First-principles data

formula & space group & case & functional & remark & surface formation energy [J m-2] \\
\hline
tetragonal Hf$_{2}$CrSi$_{2}$(100) slab & P4/mbm & 6.4 Å slab & SevenNet-0 (machine-learned potential) & - & 2.49 \\
IrAg2CuAl4 & P3m1 & (11-20) surface, 10.5 Å film & PBEsol & doubtful: the cells may differ in a second way, such as a distortion that only some of them made, so their differences needn't come from the stated change & 1.44 \\
Sc3GeS2 & P-3m1 & (11-20) surface, 7.4 Å film & LDA & doubtful: it includes the strain energy of another functional's geometry & 1.46 \\
LaPtAlSi2 & I4mm & (100) surface, 6.5 Å film & BEEF-vdW & doubtful: it includes the strain energy of another functional's geometry & 1.10 \\
hexagonal Hf$_{3}$Ir$_{2}$RhAl$_{3}$(10$\bar{1}$0) slab & P$\bar{6}$2m & 18.6 Å slab & r²SCAN+rVV10 & - & 2.65 \\
La2AsSe & P4/mmm & (110) surface, 9.1 Å film & r²SCAN+SOC & doubtful: it includes the strain energy of another functional's geometry & 0.60 \\
monoclinic RbHgSbSe$_{3}$(001) slab & P2$_{1}$/c & 12.6 Å slab & r2SCAN & - & 0.24 \\
orthorhombic Ti$_{5}$Ni$_{6}$Al(001) slab & Immm & 12.0 Å slab & MACE-MPA-0 (machine-learned potential) & - & 1.88 \\
Sr2Sc2Bi2S & I4/mmm & (100) surface, 7.3 Å film & HSE06 & doubtful: it includes the strain energy of another functional's geometry & 0.59 \\
monoclinic CaMnF$_{6}$(100) slab & C2/m & 7.8 Å slab & HSEsol & doubtful: it includes the strain energy of another functional's geometry & 0.29 \\
Cd3Zn2SeTe4 & R3m & (11-20) surface, 6.6 Å film & HSE06 & - & 0.26 \\
cubic HfRu$_{2}$Ge(110) slab & Fm$\bar{3}$m & 4.4 Å slab & HSE12s & doubtful: it includes the strain energy of another functional's geometry & 2.31 \\
WCr2 & I4/mmm & (001) surface, 13.2 Å film & r2SCAN & doubtful & 2.47 \\
tetragonal VRuAg$_{2}$(100) slab & P4/nmm & 8.8 Å slab & r²SCAN+SOC & doubtful: it includes the strain energy of another functional's geometry & 1.84 \\
SrCd2Ge2 & I4/mmm & (100) surface, 8.9 Å film & r²SCAN+SOC & - & 0.73 \\
VWGeSi3 & P4mm & (110) surface, 11.3 Å film & MACE-MPA-0 (machine-learned potential) & - & 1.64 \\
Ba2PtCuZn6 & R-3m & (11-20) surface, 9.9 Å film & r²SCAN+SOC & doubtful: it includes the strain energy of another functional's geometry & 0.86 \\
WPd4 & I4/m & (001) surface, 5.7 Å film & WC & doubtful: it includes the strain energy of another functional's geometry & 2.52 \\
tetragonal TaCo$_{2}$Ni(100) slab & I$\bar{4}$m2 & 9.0 Å slab & HSE06 & doubtful: it includes the strain energy of another functional's geometry & 2.56 \\
tetragonal Rb$_{2}$K$_{2}$OBr$_{2}$(100) slab & I4/mmm & 10.3 Å slab & MACE-MPA-0 (machine-learned potential) & - & 0.20 \\
ilmenite-type ZnSnO3 & R-3 & (10-11) surface, 4.4 Å film & rigid-ion Morse (force field) & - & 2.43 \\
cubic BaPtGe(001) slab & P2$_{1}$3 & 13.5 Å slab & PBEsol & - & 1.01 \\
SrRh2Bi2 & P21/m & (100) surface, 9.6 Å film & r2SCAN & - & 0.65 \\
hexagonal SrAgP(11$\bar{2}$0) slab & P6$_{3}$/mmc & 6.5 Å slab & HISS & doubtful: it includes the strain energy of another functional's geometry & 1.00 \\